Calculated properties

DFT-PBEsol predicts that a (001) slab of Ta2NbGe6 [C222] (6.7 Å film) has an electronic density of states at the Fermi level N(EF) of 1.042 states/eV per atom.

DFT-PBEsol gives a (001) slab of CoPdSi2 [P2_1] (9.2 Å film) an electronic density of states at the Fermi level N(EF) of 0.625 states/eV per atom.

DFT-PBEsol gives a (001) film of TaSi2 (tantalum disilicide) (about 8 Å thick, with Ge for the outermost Si) an electronic density of states at the Fermi level N(EF) of 0.617 states/eV per atom.

DFT-PBE gives TaSe2 [P63/mmc] an electronic density of states at the Fermi level N(EF) of 0.911 states/eV per atom.

DFT-PBE predicts that a (001) slab of Ir2Al9 [P2_1/c] (13.1 Å film) has an electronic density of states at the Fermi level N(EF) of 0.334 states/eV per atom.

r2SCAN+SOC gives a sheet of TlGaTeS [R3m] (2 layers) an electronic density of states at the Fermi level N(EF) of 0.154 states/eV per atom.

DFT (LDA) predicts that a (110) film of HfC (about 10 Å thick) has an electronic density of states at the Fermi level N(EF) of 0.336 states/eV per atom.

PBE+rVV10L predicts that a sheet of NbSSe [P6_3mc] (3 layers) has an electronic density of states at the Fermi level N(EF) of 0.983 states/eV per atom.

DFT (LDA) predicts that a (001) slab of Cr3S4-type tricobalt tetraselenide (15.8 Å film) has an electronic density of states at the Fermi level N(EF) of 0.954 states/eV per atom, a spin polarization near the Fermi level of 0.27 % and a maximum spin magnetic moment on a single atom of 0.254 μ_B.

PBE+D3(BJ) predicts that a sheet of HfSeTe [P3m1] (5 layers) has an electronic density of states at the Fermi level N(EF) of 0.240 states/eV per atom.

optB86b-vdW gives CsK4 [C2/m] an electronic density of states at the Fermi level N(EF) of 0.865 states/eV per atom.

DFT-PBE gives a (11-20) slab of WC-type molybdenum mononitride (5.7 Å film) (remark: doubtful) an electronic density of states at the Fermi level N(EF) of 0.416 states/eV per atom.